compound & functional & trap depth of the first electron [eV] & photoionization energy of the first trapped electron [eV] & binding energy E_b [eV] \\
\hline
isolated Sn impurity in HfO2 at Δμ(O) = −1 eV & VASP (PBEsol, Makov-Payne) & 0.444 & 1.40 & 0.000 \\